Computed values

According to GGA-PBEsol, the (1 0 0) surface plane of Bi2O2S in Pnnm, orthorhombic (d_slab = 7.6 Å) has an electron affinity of 3.34 eV.
According to GGA-PBEsol, a (110) film of FeP4 (about 9 Å thick) has an electron affinity of 4.79 eV.
At the rev-vdW-DF2 level, a (010)-oriented slab of SrYAuSe3 (about 8 Å thick, orientation given in the ordered crystal's axes, with sulfur in place of the outermost selenium) shows an electron affinity of 3.78 eV.
At the HSE06 hybrid DFT level, the (1 0 0) surface plane of CaCu2O3 in Pmmn, orthorhombic (d_slab = 8.1 Å) (remark: doubtful: this k-mesh is coarse for a metal) shows an electron affinity of 3.87 eV.
According to GGA-PBEsol, a Sr_Ca center in a sheet of CaHI (with 25% strontium) has an electron affinity of 2.72 eV.
According to HISS, the (0 1 0) surface plane of ordered CdS0.2Se0.4Te0.4 in Cm, monoclinic (d_slab = 4.4 Å) has an electron affinity of 3.31 eV.
According to HISS+SOC, the (001) surface of PtS2 in Fd-3m (7.5 Å film) has an electron affinity of 5.29 eV.
At the GGA-PBEsol level, a nanosheet of Hf2Ti2SnS10 shows an electron affinity of 5.66 eV.
At the r2SCAN meta-GGA level, the (0 1 0) surface plane of Cs2K2OsO4 in C2/m, monoclinic (d_slab = 9.6 Å) shows an electron affinity of 2.26 eV.
At the DFT-LDA level, the (110) surface of GaNbO4 in Pnc2 (8.5 Å film) shows an electron affinity of 5.37 eV.
At the GGA-PBEsol level, the (0 0 1) surface plane of MgY2F8 in C2/m, monoclinic (d_slab = 8.6 Å) shows an electron affinity of 1.38 eV.
At the DFT-LDA level, the (0 0 1) surface plane of K2NiF4-type Ca2SiO4 (d_slab = 11.6 Å) shows an electron affinity of 1.14 eV.
According to rev-vdW-DF2, a nanosheet of ordered Sn0.5Ge0.5Bi2Te4 in Cm, monoclinic (number of layers: 1) (remark: doubtful) has an electron affinity of 5.13 eV.
At the r2SCAN meta-GGA level, the (1 0 0) surface plane of Li2TlAsS4 in I-42m, tetragonal (d_slab = 9.9 Å) shows an electron affinity of 4.18 eV.
According to HSE06 hybrid DFT, the (10-10) surface plane of TlBr in P6_3/mmc, hexagonal (d_slab = 11.6 Å) has an electron affinity of 2.19 eV.
According to r2SCAN meta-GGA, the (1 0 1) surface plane of tetragonal CaWO4 (d_slab = 9.5 Å) has an electron affinity of 1.55 eV.
At the HISS level, a nanosheet of ordered In0.5Ga0.5Se in Pmm2, orthorhombic (number of layers: 1) shows an electron affinity of 3.78 eV.
At the HSEsol level, a (100)-oriented slab of BaGaAlTe4 (about 8 Å thick, orientation given in the ordered crystal's axes, with selenium in place of the outermost tellurium) shows an electron affinity of 3.22 eV.
According to PBEsol+D3, the (1 0 0) surface plane of Cs2SnCl3Br in I4mm, tetragonal (d_slab = 8.2 Å) has an electron affinity of 2.41 eV.
At the GGA-PBEsol level, the (0 1 0) surface plane of Cs2BaCd2Se4 in C2/m, monoclinic (d_slab = 8.9 Å) shows an electron affinity of 2.81 eV.
According to mBEEF, the (0 1 0) surface plane of ordered Mg0.5Zn0.5S in Pmc2_1, orthorhombic (d_slab = 6.8 Å) has an electron affinity of 3.04 eV.
According to r²SCAN+rVV10, the (010) surface of HgZn3STe3 in Amm2 (12.7 Å film) has an electron affinity of 4.86 eV.
According to DFT-LDA, the (1 1 0) surface plane of MgZrN2 in I4_1/amd, tetragonal (d_slab = 4.7 Å) has an electron affinity of 3.91 eV.
At the BEEF-vdW level, the (11-20) surface plane of Rb2YScS4 in P-3m1, trigonal (d_slab = 9.8 Å) shows an electron affinity of 2.55 eV.